DFT results

r2SCAN+rVV10 gives wurtzite AlN alloyed with Mg and Zr at 25% and 25% of the cation sites, respectively (zero pressure, one Al₂₄Mg₁₂Zr₁₂N₄₈ SQS) (remark: this method missed its lab check) a high-frequency relative permittivity ε∞ perpendicular to c of 5.22 and an εzz^∞ (z ∥ c) of 5.47.

LDA predicts that zinc blende AlN doped with Zr on 6.25% of cation sites, charge-compensated by cation vacancies on 2.08% of cation sites (zero pressure, one Al₄₄Zr₃N₄₈ SQS) (remark: not checked against measurements) has an energy relative to the wurtzite phase of 59.6 meV per formula unit.

r2SCAN+rVV10 gives the NbOI₂-type NbOCl₂ monolayer (at +2% biaxial strain, in a form with the cell's two metals shifted opposite ways, on the polar form's lattice) (remark: not checked against measurements) an E_rel (reference: polar structure) of 14.18 meV per 8-atom cell.

LAK on r2SCAN geometries gives an In atom (bonded to 6 O; 3.88 Å from the defect) at interstitial H (charge +1; as a hydroxyl; nearest metals Ga at 2.5 Å, In at 2.7 Å, In at 2.8 Å, Ga at 3.1 Å and In at 3.1 Å) in amorphous-phase InGaZnO₄ (remark: such values missed their lab check, which had only other elements; a learned potential made the glass; the sign means little, as η is near 1) an indium-115 quadrupolar coupling C_Q of 115 MHz.

harmonic transition-state theory on rev-vdW-DF2 predicts that the reaction Al(CH3)F* → AlF* + CH3* on Mo(111) (remark: this method missed its lab check on barriers) has a lg(k_fwd/s⁻¹) at 200 °C of 8.7, a lg(k_fwd/s⁻¹) at 300 °C of 9.6, a lg(k_fwd/s⁻¹) at 400 °C of 10.3 and a log10 of the site-normalized backward rate constant in s⁻¹ at unit coverages, 300 °C of 9.4.

RPBE//rev-vdW-DF2 gives the reaction of adsorbed cyclo[CCH₂CH₂CHCHCHCH₂CH] with adsorbed O to adsorbed cyclo[CCCH₂CH₂CHCHCHCH₂] and OH on Rh(211) (remark: not checked against measurements) a reaction energy relative to isolated adsorbed species, without coadsorbate interactions of -0.47 eV.

LDA gives layered hexagonal (held flat) GaN with B on 25% of the cation sites (stress-free, one quasi-random Ga36B12N48 cell) (remark: not checked against measurements) an energy relative to the wurtzite phase of 375.4 meV per formula unit.

r2SCAN+rVV10 gives the etch step Cl2(g) → Cl (on 1 Ge) + Cl (on 1 Si) (Cl2 breaking its Cl-Cl bond) on bare Si0.5Ge0.5(100), with buckled dimers (p(2×2)) (1.22 nm² surface cell) (remark: not checked against measurements; no saddle was found; one random arrangement of the alloy) an activation barrier with respect to the path's initial configuration of 0.00 eV.

RPBE//rev-vdW-DF2 gives the Al(C₂H₅)Br₂* → Al(C₂H₅)Br* + Br* step on the Al-terminated γ-TiAl(110) slab (remark: this method puts whole depositions too far uphill) a reaction energy relative to isolated adsorbed species, without coadsorbate interactions of 0.01 eV.

r2SCAN + harmonic transition-state theory gives near-interfacial V_O in model 2 of an amorphous HfO₂/SiO₂ bilayer, both layers amorphous (1.0 Å into the amorphous HfO2 from interface 1, total charge +1, reaction: H in the O vacancy → the vacancy + H on a nearby anion) (remark: one path at one site in one model; only H's modes are counted; no tunnelling; not checked against measurements) a hydrogen-to-deuterium isotope effect on the forward reaction rate at 125 °C of 1.6 and a hydrogen-to-deuterium isotope effect on the forward reaction rate at 400 °C of 1.5.

optB88-vdW on rev-vdW-DF2 geometries gives an ordered monolayer of the alcohol C12H26O (R-OH → RO* + H*, R = dodecyl, H* on a surface anion) on clean anatase TiO₂(101) surface (remark: this kind of calculation missed its lab check; at one density or more, protons moved, so the layer isn't quite the equation's product) a packing density with the lowest energy per molecule among 2.58, 3.45 and 5.17 of 5.17 molecules/nm².

rev-vdW-DF2 predicts that SiI₃OC(CH₃)(CHC(CH₃)(O)) adsorbed on Co/Si-terminated CoSi(100) (remark: a lower, chelated state may have been missed) has a longest Si-I bond length in the adsorbate of 2.56 Å.